First-principles data

With r2SCAN+rVV10, we obtain for Cu2GeBr4 in Cmmm a net spin moment of 0.00 μ_B/atom.